Computed values

tetragonal MnY2S4 in I4_1/amd, La atom occupying an Y lattice site, 1 out of 8 | BLYP | net spin moment of the cell 20 μB | largest spin moment on one atom 4.268 μB
wurtzite-stannite Cu2MgSiS4, Ge atom occupying a Si lattice site, 1 out of 4 | r2SCAN meta-GGA | substitution energy 1.00 eV